{"formula": "Ba2CoGe (barium cobalt germanide)", "sg": "R3m, no. 160", "xc": "optB88-vdW", "remark": "doubtful: it includes the strain energy of another functional's geometry", "energy of formation [eV per atom]": -0.26}
{"formula": "NaLiTi2S4 (sodium lithium titanium sulfide)", "sg": "P2_1/m, no. 11", "case": "superlattice, 2/2 stacking", "xc": "BLYP", "remark": "doubtful: it includes the strain energy of another functional's geometry", "energy of formation [eV per atom]": -1.50}
{"formula": "MgZrO3 (magnesium zirconate)", "sg": "R3c, no. 161", "xc": "DFT (r2SCAN)", "remark": "doubtful", "mean electron mass [electron masses]": 1.75}
{"formula": "BSi2As", "sg": "I-42d, no. 122", "xc": "hybrid DFT (HSE06)", "energy of formation [eV per atom]": -0.10}
{"formula": "intermetallic IrCo3", "sg": "Imm2, no. 44", "xc": "r2SCAN+rVV10", "density of states within about 0.4 eV of the Fermi level [states/eV per atom]": 0.853, "spin polarisation near the Fermi level [%]": -44.29, "largest spin moment on one atom [μB]": 1.943}
{"formula": "Hf4Sc2AsP", "sg": "Amm2, no. 38", "case": "superlattice, 1/1 stacking", "xc": "DFT (r2SCAN)", "density of states within about 0.4 eV of the Fermi level [states/eV per atom]": 0.743}
{"formula": "WNbSe2S2", "sg": "P-6m2", "case": "2 + 2 superlattice", "xc": "GFN1-xTB (tight binding)", "remark": "doubtful: it relaxed to a cell whose proportions differ from the given one's by over 8%", "density of states within about 0.4 eV of the Fermi level [states/eV per atom]": 0.637, "highest zone-centre vibration of the computed cell [cm⁻¹]": 349.8}
{"formula": "intermetallic PtAuAl", "sg": "Cmme, no. 67", "case": "superlattice, 2/2 stacking", "xc": "DFT (PBEsol)", "bulk modulus [GPa]": 181}